We ran SevenNet-l3i5 (machine-learned potential) on Ga4AsBi3 [No. 160] and found that its formation energy from the elements is 0.0 eV/atom.

When SnPt2Se6 [No. 148] is calculated with HSE06+D3(BJ), the theoretical bandgap is 0.9 eV.

We ran r²SCAN on Ta4Au [No. 87] and found that its density of states within about 0.2 eV of the Fermi energy is 0.823 states/eV per atom.

When Mg6SnAl [No. 123] is calculated with PET-MAD-S 1.6 (machine-learned potential), the VRH shear modulus G is 29.03 GPa, the Young's modulus E in the Hill approximation is 71.60 GPa, the C11 is 79.66 GPa, the C12 is 26.61 GPa, the C13 is 26.86 GPa and the C33 is 82.53 GPa.

We ran GGA-PBEsol on Ge4Se3S [Cm] and found that its VRH shear modulus G is 6.97 GPa, its Young's modulus E in the Hill approximation is 18.63 GPa, its Poisson's ratio (Hill) is 0.337, its longitudinal wave velocity of the polycrystalline aggregate is 2.532 km/s and its transverse acoustic velocity vT in polycrystalline form is 1.255 km/s.

We ran HSE06 on ordered Sn0.5Ge0.5 [No. 166] (at 0.5 GPa) and found that its theoretical bandgap is 0.0 eV.

When ZnIn2SiN4 [I-42m] (on the lattice of ZnIn2GeN4) is calculated with r²SCAN, the min. optical phonon freq. at Γ (imag. as negative) is 140.4 cm⁻¹.

When Rh2PdZn3 [No. 123] is calculated with GGA-PBEsol, the C33 is 254.6 GPa, the C44 is 107.3 GPa, the free-carrier plasma energy averaged over all directions is 5.596 eV, the bare in-plane plasma frequency ωp,ab is 5.851 eV, the unscreened plasma frequency along c is 5.049 eV and the directionally averaged resistivity–mean free path product is 11.12 10⁻¹⁶ Ω m².

We ran rev-vdW-DF2 on GeGaAsSe [No. 156] and found that its bulk modulus B0 is 32 GPa.

We ran GGA-PBEsol on BaLiIn3 [I-4m2] and found that its bulk modulus B0 is 36 GPa.

We ran r²SCAN on LiTiIrSi [F-43m] and found that its mean atomic volume is 13 Å^3/atom.

When SnWSe2Te2 [No. 156] is calculated with rVV10, the density of states within about 0.2 eV of the Fermi energy is 0.338 states/eV per atom.

When Ag2HgSiTe2Se2 [Pc] is calculated with GGA-PBEsol, the theoretical density is 6.463 g/cm3, the average distance from each atom to its closest neighbor is 2.481 Å, the lattice constant a is 7.123 Å, the lattice parameter b is 7.320 Å, the c-axis length is 11.02 Å and the conventional unit-cell parameter β is 129.9 degrees.

When CsYSeTe [No. 160] is calculated with GGA-PBEsol, the mean atomic volume is 35 Å^3/atom.

We ran r²SCAN on Ta3AsP2 [No. 187] and found that its mean atomic volume is 16 Å^3/atom.

We ran rVV10 on ordered Ta0.5Nb0.5PtS3Se [No. 8] (-4.5% biaxial strain in the (001) plane, other dimensions held) and found that its theoretical bandgap is 0.0 eV.

We ran GGA-PBEsol on KS [Immm] (remark: doubtful: it relaxed to a cell whose proportions differ from the given one's by over 8%) and found that its min. optical phonon freq. at Γ (imag. as negative) is 96.95 cm⁻¹, its one-third of the trace of the high-frequency dielectric tensor is 2.970 and its polarization-averaged long-wavelength refractive index is 1.723.

We ran PET-OMat-S (machine-learned potential) on YRuCu [No. 74] (-2% biaxial strain in the (001) plane) and found that its min. optical phonon freq. at Γ (imag. as negative) is 107.7 cm⁻¹.

We ran PET-OMAD-S (machine-learned potential) on ordered Zr2In0.5Ga0.5 [No. 97] and found that its formation energy from the elements is -0.3 eV/atom.

When CaMn2P2 [No. 164] (+1.5% uniaxial strain along [0001], other dimensions held) is calculated with SevenNet-l3i5 (machine-learned potential), the min. optical phonon freq. at Γ (imag. as negative) is 134.7 cm⁻¹.

When cubic Laves phase ZrCr2 is calculated with LAK, the density of states within about 0.2 eV of the Fermi energy is 0.571 states/eV per atom.

When NiPtCu8 [No. 83] is calculated with EAM (force field), the transverse acoustic velocity vT in polycrystalline form is 2.355 km/s and the θD^el is 346.4 K.

When Ti3Ru3BP2 [P-62m] is calculated with r²SCAN+SOC, the density of states within about 0.2 eV of the Fermi energy is 0.630 states/eV per atom.

When ordered Si0.5Sn0.5 [No. 187] (at 1 GPa) is calculated with GFN1-xTB (tight binding), the mean atomic volume is 27 Å^3/atom.